DFT results

With r²SCAN, we obtain for a Si dangling bond (backed by two Si and one O) with added CH3 near the interface of HfO2 on Si(001) (0.5 Å into the Si from interface 1, the upper (001) face of Si against HfO2) (remark: one site in one model; this method missed its lab check) a C–H separation at charge state 0 of 1.090 Å, a harmonic C–H stretching wavenumber in charge state 0 of 3089 cm⁻¹, an anharmonic C–H stretch-mode frequency at charge state 0 of 2971 cm⁻¹, a C-D stretch frequency in the harmonic approximation, charge state 0 of 2268 cm⁻¹ and an anharmonic C-deuterium stretching vibrational frequency in the 0 charge state of 2204 cm⁻¹.